## V2GaO5 [C2/c]
r2SCAN+U results
stiffness coefficient c11: 280 GPa
stiffness coefficient c12: 158 GPa
stiffness coefficient c13: 101 GPa
stiffness coefficient c22: 253 GPa
stiffness coefficient c23: 96.5 GPa
stiffness coefficient c33: 195 GPa

## M'-YTaO4 [P2/c]
r2SCAN results
stiffness coefficient c46: -5.2 GPa

## Ti5CsTe8 [C2/m]
r2SCAN+rVV10 results
stiffness coefficient c46: 5.0 GPa

## Zn2CuAsO6 [C2/c]
r2SCAN results
stiffness coefficient c44: 83.6 GPa
stiffness coefficient c55: 39.9 GPa
stiffness coefficient c66: 23.4 GPa
stiffness coefficient c15: 5.5 GPa
stiffness coefficient c25: 22.0 GPa
stiffness coefficient c35: -6.4 GPa

## In5Ga2 [P-1]
r2SCAN results
stiffness coefficient c44: 11.2 GPa
stiffness coefficient c55: 11.1 GPa
stiffness coefficient c66: 7.7 GPa
stiffness coefficient c14: -3.7 GPa
stiffness coefficient c15: 0.0 GPa
stiffness coefficient c16: -0.6 GPa

## ScZr4Ru [C2/m]
r2SCAN results
stiffness coefficient c46: -11.1 GPa

## PtTa2S6 [C2/m]
r2SCAN+rVV10 results
stiffness coefficient c46: -3.7 GPa

## NiCuCa2N2 [Pmmm]
r2SCAN results
stiffness coefficient c44: 48.3 GPa
stiffness coefficient c55: 39.2 GPa
stiffness coefficient c66: 33.9 GPa

## RuLa4Ge [C2/c]
r2SCAN results
stiffness coefficient c11: 68.9 GPa
stiffness coefficient c12: 24.6 GPa
stiffness coefficient c13: 27.8 GPa
stiffness coefficient c22: 54.0 GPa
stiffness coefficient c23: 17.6 GPa
stiffness coefficient c33: 69.3 GPa

## Cu2ZnGeTeS3 [Cm]
r2SCAN results
stiffness coefficient c44: 45.8 GPa
stiffness coefficient c55: 45.6 GPa
stiffness coefficient c66: 20.6 GPa
stiffness coefficient c15: -0.4 GPa
stiffness coefficient c25: -0.6 GPa
stiffness coefficient c35: 0.4 GPa

## Al3Nb12Ta [Pmmm]
r2SCAN results
stiffness coefficient c44: 54.8 GPa
stiffness coefficient c55: 43.6 GPa
stiffness coefficient c66: 51.2 GPa

## C3H3F3LiNO3S [P21/c]
r2SCAN+rVV10 results
stiffness coefficient c46: -1.3 GPa